{"formula": "A15 Nb₃Ir", "xc": "MS0", "DOS within ~0.4 eV of EF [states/eV per atom]": 0.712}
{"formula": "Nb5Te4", "sg": "I4/m", "xc": "r2SCAN+SOC", "DOS within ~0.4 eV of EF [states/eV per atom]": 0.606}
{"formula": "orthorhombic V₁₂CuGe₃", "sg": "Pmmm", "case": "neutral vanadium-site vacancy (site 1 of 5), 32-atom cell", "xc": "HISS", "DOS within ~0.4 eV of EF [states/eV per atom]": 0.621}
{"formula": "cubic Sc₃In", "sg": "Pm-3m", "case": "neutral In-site vacancy, 32-atom cell", "xc": "LAK", "DOS within ~0.4 eV of EF [states/eV per atom]": 1.457}
{"formula": "tetragonal WRuNi₂", "sg": "P4/mmm", "case": "Ir atom occupying a Ru lattice site, 1 in 8", "xc": "DFT-LDA", "DOS within ~0.4 eV of EF [states/eV per atom]": 0.779}
{"formula": "ScHfPd6", "sg": "P63/mmc", "case": "neutral Hf vacancy, 32-atom cell", "xc": "DFT (PBEsol)", "DOS within ~0.4 eV of EF [states/eV per atom]": 0.688}
{"formula": "orthorhombic Ag₂La₄HgSn", "sg": "Pmmm", "case": "Cd atom occupying an Ag lattice site (site 2 of 2), 25% Cd", "xc": "AM05", "remark": "doubtful: it relaxed to a cell whose proportions differ from the given one's by over 8%", "DOS within ~0.4 eV of EF [states/eV per atom]": 0.961}
{"formula": "hexagonal Ta₃Se₄", "sg": "P6₃/m", "xc": "BLYP", "DOS within ~0.4 eV of EF [states/eV per atom]": 0.406}
{"formula": "tetragonal LaTiSb₂", "sg": "P4/nmm", "case": "neutral Ti-on-La antisite, 32-atom cell", "xc": "HSE06 hybrid DFT", "DOS within ~0.4 eV of EF [states/eV per atom]": 0.527}
{"formula": "orthorhombic ZrCuGe", "sg": "Pnma", "case": "Ti atom occupying a Zr lattice site, 1 in 8", "xc": "DFT-LDA", "DOS within ~0.4 eV of EF [states/eV per atom]": 0.472}
{"formula": "orthorhombic Ni₆GaAl₅", "sg": "Cmmm", "xc": "DFT (PBEsol)", "DOS within ~0.4 eV of EF [states/eV per atom]": 0.453}
{"formula": "rhombohedral Ti₃Cu₃S₈", "sg": "R-3m", "case": "neutral Cu-site vacancy (4-fold site), 28-atom cell", "xc": "TASK", "DOS within ~0.4 eV of EF [states/eV per atom]": 0.345}